Calculated properties

Within LDA, a V_{N}^0 center in a sheet of AlN (supercell of 32 atoms) (remark: doubtful: the moment doesn't fit the electron count, so bands are partly filled on this k-mesh) is found to have a net spin moment of the cell of 0.505 μB and a largest spin moment on one atom of 0.029 μB.
Within mBJ, a Pb_{Ga} center in AlGaN2 in P3m1 (1 of 9 replaced) is found to have a net spin moment of the cell of 1 μB and a largest spin moment on one atom of 0.231 μB.
A V_{N}^0 center in GeSi2N4 in I-42d (supercell of 28 atoms) was studied in GGA-PBE (remark: doubtful: the moment doesn't fit the electron count, so bands are partly filled on this k-mesh), where its net spin moment of the cell equals 0.660 μB and its largest spin moment on one atom equals 0.132 μB.
Within LDA, a Sn_{Al} center (site 2 of 3) in GaAl3O6 in R3 (doped with 8.33% tin) is found to have a net spin moment of the cell of 0.926 μB and a largest spin moment on one atom of 0.631 μB.
Within r²SCAN, a v_{O}^0 center (site 6 of 6) in V4AgLuO12 in P-1 (supercell of 36 atoms) is found to have a net spin moment of the cell of 2 μB and a largest spin moment on one atom of 1.083 μB.
A V_{Cl}^0 center (site 1 of 3) in Na4KCl5 in C2/m (supercell of 30 atoms) was studied in GGA-PBE (remark: doubtful: it relaxed to a cell whose proportions differ from the given one's by over 8%), where its net spin moment of the cell equals 0.924 μB and its largest spin moment on one atom equals 0.017 μB.
Within GGA-PBE, a V_{N}^0 center (site 1 of 2) in β-Si3N4 (supercell of 28 atoms) (remark: doubtful) is found to have a net spin moment of the cell of 0.499 μB and a largest spin moment on one atom of 0.074 μB.
A Cl_{Te} center (site 1 of 4) in MoWTe4 in P-3m1 (1 of 24 replaced) was studied in rev-vdW-DF2 (remark: doubtful), where its net spin moment of the cell equals 0.375 μB and its largest spin moment on one atom equals 0.096 μB.
A V_{P}^0 center (site 1 of 7) in Al6GaP7 in Cm (supercell of 42 atoms) was studied in r²SCAN, where its net spin moment of the cell equals 1 μB and its largest spin moment on one atom equals 0.072 μB.
Within revTPSS, a Mn_{Ti}^0 center in pyrophanite (TiMnO3) in R-3 (supercell of 40 atoms) is found to have a net spin moment of the cell of 3 μB and a largest spin moment on one atom of 4.317 μB.
A Sr_{K} center (4-fold site) in TaK3O8 in I-42m (1 of 6 replaced) was studied in r²SCAN+rVV10, where its net spin moment of the cell equals 1 μB and its largest spin moment on one atom equals 0.118 μB.
A V_{Sc}^0 center in Sc2O2Se in I4/mmm (supercell of 45 atoms) was studied in GGA-PBEsol (remark: doubtful), where its net spin moment of the cell equals 0.062 μB and its largest spin moment on one atom equals 0.012 μB.
A neutral Ta-on-Li antisite in ferroelectric LiTaO3 in R3c (40-atom cell) was studied in GGA-PBEsol, where its net spin moment of the cell equals 2 μB.
A V_{Al}^0 center (4-fold site) in SnAl4O8 in C2/m (supercell of 39 atoms) was studied in PBE+D3, where its net spin moment of the cell equals 2.999 μB and its largest spin moment on one atom equals 0.445 μB.
A neutral H interstitial in K2PdC2 in P-3m1 (30-atom cell) was studied in GGA-PBEsol, where its net spin moment of the cell equals 0.999 μB and its largest spin moment on one atom equals 0.358 μB.
A Pb_{Al} center in AlInCdO4 in R3m (1 of 4 replaced) was studied in GGA-PBE (remark: doubtful), where its net spin moment of the cell equals 0.119 μB and its largest spin moment on one atom equals 0.026 μB.